First-principles data

* Zn2Nb2Se5 (P1): r²SCAN+rVV10 total magnetic moment per atom 0.00 μ_B/atom
* Ti2Nb3Fe10Sn5 (I4/mmm): r2SCAN total magnetic moment per atom 0.00 μ_B/atom
* Ca2Fe3IrGe4 (P1): r2SCAN total magnetic moment per atom 0.00 μ_B/atom
* WFeSi (Pnma): r2SCAN total magnetic moment per atom 0.00 μ_B/atom
* Ag3ScO3 (P-3m1): r2SCAN total magnetic moment per atom 0.00 μ_B/atom
* MoCrC2 (Pmm2): PBEsol total magnetic moment per atom 0.00 μ_B/atom
* K14(TeSe2)(PO4)4 (P1): r2SCAN total magnetic moment per atom 0.00 μ_B/atom
* SrZr(BO3)2 (P63/m): r2SCAN total magnetic moment per atom 0.00 μ_B/atom
* CrTi2N4 (Fd-3m): r2SCAN total magnetic moment per atom 0.28 μ_B/atom
* Sr5Sn2Ge (P21/c): r2SCAN total magnetic moment per atom 0.00 μ_B/atom
* SrIr5Ge3 (Pnma): r2SCAN total magnetic moment per atom 0.00 μ_B/atom
* Na12Li3Nb4O16 (I-43m): r2SCAN (remark: the magnetic order is undecided) total magnetic moment per atom 0.09 μ_B/atom
* Ta7Bi (Pm-3): r2SCAN total magnetic moment per atom 0.00 μ_B/atom
* SnMoN (P4/nmm): r²SCAN+rVV10 (remark: the magnetic order is undecided) total magnetic moment per atom 0.44 μ_B/atom
* In2TeS5 (P-3m1): r²SCAN+rVV10 total magnetic moment per atom 0.00 μ_B/atom
* Sr2RuIO6 (P-1): r²SCAN+rVV10 total magnetic moment per atom 0.00 μ_B/atom
* AlCr2TiN4 (P3m1): r2SCAN (remark: the magnetic order is undecided) total magnetic moment per atom 0.07 μ_B/atom
* PdH (Fm-3m): r2SCAN total magnetic moment per atom 0.00 μ_B/atom
* Rh5As2 (P63cm): r²SCAN+rVV10 total magnetic moment per atom 0.00 μ_B/atom
* Mg2AlCr3O6(CO3)2 (R3): r2SCAN (remark: the magnetic order is undecided) total magnetic moment per atom 0.15 μ_B/atom
* Na3BO3 (P63/m): r2SCAN total magnetic moment per atom 0.00 μ_B/atom
* TcPd5 (C2/m): r2SCAN total magnetic moment per atom 0.00 μ_B/atom
* CaPb(AsO4)2 (I-4m2): r2SCAN total magnetic moment per atom 0.00 μ_B/atom
* BiNbSb2Te6 (P312): r²SCAN+rVV10 total magnetic moment per atom 0.00 μ_B/atom
* SrCoO2 (Fdd2): r²SCAN+U total magnetic moment per atom 0.00 μ_B/atom
* Bi2O3 (R-3m): r2SCAN total magnetic moment per atom 0.00 μ_B/atom
* MnCoGa (I-4m2): r2SCAN total magnetic moment per atom 0.00 μ_B/atom
* Np2Pt2Bi (P4/mbm): r2SCAN total magnetic moment per atom 0.00 μ_B/atom
* NaSrNbVO6 (Fdd2): PBEsol total magnetic moment per atom 0.00 μ_B/atom
* V3As2Se3 (P-1): r²SCAN+rVV10 total magnetic moment per atom 0.00 μ_B/atom
* CaMn2Co5 (R-3m): r2SCAN total magnetic moment per atom 0.00 μ_B/atom
* TiGeMoO6 (P-421m): r²SCAN+U (remark: the magnetic order is undecided) total magnetic moment per atom 0.00 μ_B/atom